DFT results

Q: What does HSE06 give for the (100) surface of Cd5S2Te3 [Imm2] (6.6 Å film)?
A: The valence band maximum below the vacuum level is 6.02 eV.

Task: estimate the EV93 result for a (100)-oriented monoclinic Zn$_{3}$Cd$_{3}$S$_{4}$Se$_{2}$ surface [C2] (slab thickness = 18.1 Å).
Answer: valence band maximum below the vacuum level 5.60 eV

Q: What does HSE12 give for a 2D sheet of monoclinic ThSe$_{2}$Cl$_{2}$ [C2/m] (1 ML)?
A: The valence band maximum below the vacuum level is 6.77 eV.

Task: estimate the vdW-DF3-opt1 result for a 2D sheet of monoclinic Hf$_{3}$S$_{2}$Se$_{3}$Te [Cm] (1 ML).
Answer: valence band maximum below the vacuum level 5.22 eV

Task: estimate the LDA result for a 2D sheet of monoclinic InYI$_{6}$ [C2] (2L).
Answer: valence band maximum below the vacuum level 6.61 eV

Task: estimate the mBEEF result for a (100)-oriented orthorhombic AgSbS surface [Pnma] (slab thickness = 12.3 Å).
Answer: valence band maximum below the vacuum level 5.04 eV

Q: What does HSE06 give for the (010) surface of Al2Ge2O7 [P21/c] (4.8 Å film)?
A: The valence band maximum below the vacuum level is 8.79 eV.

Task: estimate the r²SCAN result for the (100) surface of CdS [P42/mnm] (10.6 Å film).
Answer: valence band maximum below the vacuum level 6.23 eV
In the lab, CdS (P63mc) shows an ionisation energy of 7.21 eV.

Q: What does HSE06 give for the (001) surface of SrNiO3 [Pnma] (5.3 Å film)?
A: The valence band maximum below the vacuum level is 6.42 eV.

Q: What does r2SCAN+rVV10 give for a (110)-oriented cubic InCsBr$_{3}$ surface [Fm$\bar{3}$m] (slab thickness = 12.1 Å)?
A: The valence band maximum below the vacuum level is 5.16 eV.

Q: What does HISS give for a (11$\bar{2}$0)-oriented rhombohedral LaCaAsSe surface [R3m] (slab thickness = 8.6 Å)?
A: The valence band maximum below the vacuum level is 4.39 eV.

Q: What does r2SCAN+D3(BJ)-ATM give for a (100)-oriented orthorhombic TaYN$_{2}$O surface [Pnma] (slab thickness = 8.5 Å)?
A: The valence band maximum below the vacuum level is 5.38 eV.

Q: What does PBEsol give for a (11$\bar{2}$0)-oriented rhombohedral LISe surface [R$\bar{3}$m] (slab thickness = 11.7 Å)?
A: The valence band maximum below the vacuum level is 5.36 eV.

Q: What does HISS+SOC give for a (11$\bar{2}$0)-oriented rhombohedral AgScTe$_{2}$ surface [R3m] (slab thickness = 6.3 Å)?
A: The valence band maximum below the vacuum level is 5.86 eV.

Task: estimate the r2SCAN+D3(BJ)-ATM result for a (11$\bar{2}$0)-oriented rhombohedral Ga$_{2}$InB$_{2}$P$_{5}$ surface [R3m] (slab thickness = 5.4 Å) (remark: doubtful: the cells may differ in a second way, such as a distortion that only some of them made, so their differences needn't come from the stated change).
Answer: valence band maximum below the vacuum level 4.63 eV

Q: What does LDA give for a (100)-oriented monoclinic Ag$_{2}$Ca$_{3}$F$_{8}$ surface [P2/m] (slab thickness = 13.3 Å) (remark: doubtful: the result may owe much to the strain of another method's geometry)?
A: The valence band maximum below the vacuum level is 6.04 eV.